Simulation summary

Compound & Symmetry & Case & Functional & Remark & Electron affinity (EA) [eV] \\
\hline
PtS$_{2}$ & - & sheet & revTPSS & - & 4.5 \\
Cl$_{6}$HgMnRb$_{2}$ & Fm-3m, #225 & (100) surface plane, 14.4-Å-thick slab & r2SCAN & not the ground state & 5.2 \\
GeInS$_{3}$ & - & tellurium incorporated on the sulfur sublattice (TeS) in a sheet, 16.7% Te doping & HSE06 & doubtful & 4.4 \\
PtTe$_{2}$ & P6$_{3}$mc, #186 & sheet, layer number N = 1 & rVV10 & - & 4.2 \\